Simulation summary

BEEF-vdW, on RPBE's structures predicts that a (010)-oriented surface of La2NiCu2 (Cmcm, #63) has an E_ads(N) from BEEF-vdW of -1.19 eV.